- non-crystalline ZnSnO3, reaction Sn-O + H2 → Sn-H + H-O of one molecule with one Sn-O bond, at one 2 Å bond picked as typical, with the attacked Sn bonded to 5 O, and the leaving O to 2 Sn and 1 Zn at angles of 126° and 132° to the bond: r2SCAN+rVV10 (remark: a learned potential made the glass; reducing the cations instead may be far more favourable; the attacked bond doesn't fully break) ZPE correction to the barrier measured from the separated reactants (free gas and empty glass) 0.08 eV, ZPVE contribution to the reaction energy ΔE_r (w.r.t. the gas-phase reactant and guest-free glass) 0.23 eV